Computed values

compound  space group  system  method  remark  result
H2CdF4  C2/m  -  optB88-vdW  -  hole eff. mass (directional harmonic avg.) 2.554 m0
AlCd2AgSe4  I-42m  -  TASK  doubtful  hole eff. mass (directional harmonic avg.) 0.738 m0
ScBiSn2Se2S3  Cm  under biaxial strain of +3.6% in the (001) plane, other dimensions fixed  OFR2  -  hole eff. mass (directional harmonic avg.) 0.461 m0
Al5P2AsSb2  Imm2  under an applied pressure of 6 GPa  TASK  -  hole eff. mass (directional harmonic avg.) 0.301 m0
In3GaAl6As6Sb4  C2  -  r2SCAN  -  hole eff. mass (directional harmonic avg.) 0.174 m0
Bi2AuK2Cs3  R-3m  +5.4% [0001]/[11-20] shear strain  PBEsol  -  hole eff. mass (directional harmonic avg.) 0.851 m0; elastic strain energy 1.795 meV per atom; stress in shear 0.260 GPa
SbGaF6  R-3  -  r2SCAN  doubtful  hole eff. mass (directional harmonic avg.) 2.197 m0
Ga7P2As3Sb2  Cm  under an applied pressure of 2 GPa  PBEsol  doubtful: the gap is so narrow that the bands may be inverted  hole eff. mass (directional harmonic avg.) 0.213 m0